tungsten(VI) oxide (WO3) [P21/c], zirconium incorporated on the tungsten sublattice (Zr_W), under the most favourable growth conditions for the dopant, Δμ_Zr = -9.04 eV and Δμ_W = -5.96 eV relative to the elemental phases | r2SCAN with HSE06 band edges (remark: not checked against measurements) | E_form at the VBM (q = +2) 1.67 eV | E_form at the VBM (q = +1) 2.43 eV | E_form at the VBM (q = -1) 4.97 eV | E_form at the VBM (q = -2) 5.96 eV | defect formation energy E^f for a mid-gap Fermi level 2.85 eV
otherwise H-covered Si(001)-2×1, with its top layer of Ge, band of the wag of H bonded to B and Ge (mixed with the rock of BH2 bonded to two Ge; twist of BH2 bonded to two Ge; one mode per cell) at the reacting site after the step B2H6(g) → BH3* + BH3(g) (at the two atoms of one dimer (bare Ge and bare Ge)), 2.4 nm² cell | PBEsol (remark: not checked against measurements; the product may have lower forms) | I_IR per cell (E ⊥ surface) 0.0 km/mol
an extra O atom in amorphous W4N, in one cell, at the highest saddle of the easiest endless path, with nearby atoms W 1.93, W 1.95, W 2.16, W 2.19 Å away | r2SCAN (remark: a learned potential made the glass) | imaginary vibrational frequency of O in the fixed host (lowest of three modes) 132 cm⁻¹ | second-highest of the three vibrational frequencies of O in the frozen host 392 cm-1 | vibrational frequency ν_max of O (highest of 3 modes, fixed host) 780 cm-1
clean Ru(0001) single-crystal surface, ordered monolayer of the sulfonic acid C4H10O3S (R-SO3H → RSO3* + ½ H2, R = butyl), areal density 4.54 nm⁻², 2-molecule supercell | r2SCAN+rVV10 on rev-vdW-DF2 geometries (remark: this kind of calculation missed its lab check; such changes were mostly too negative) | coating-induced work function change -3.05 eV